We ran r²SCAN on Cu substituting for Al at the Σ5 (210)[001] symmetric tilt grain boundary in CsCl-type NiAl (1.36 solute atoms per nm²) and found that its minimum Cu-Ni internuclear distance is 2.50 Å, its minimum Cu-Al internuclear distance is 2.75 Å, its Bader charge of the Cu solute is -0.18 e and its dilation normal to the GB plane relative to the clean GB is -0.02 Å.